r²SCAN predicts that SrZn$_2$Cl$_4$F$_2$ (C2/m) (remark: doubtful: the cell and its end members may not have kept one structure) has an energy of mixing from SrZn2F6 and SrZn2Cl6 in the C2/m structure of 36.36 meV/atom.